Computed values

According to the study of a defect (r2SCAN+rVV10, along one configuration coordinate), C on N's site in HfZrN2Cl2 (R3m) has a room-temperature spectral width of the acceptor emission of 0.44 eV and a defect Huang-Rhys factor S of 9.4.

At the hybrid DFT (HSE06) level, Sc₂LiI₂Br (#139) shows a calculated energy gap of 1.3 eV.

At the DFT (r2SCAN) level, neutral Va_Zn in Zn₂₄S₂₃ (#6) (Zn-rich limit) shows a formation energy of 0.6 eV.

According to DFT (r2SCAN), W₂Mg₃N₆ (#12) has a magnetic moment per atom of 0.0 μB per atom.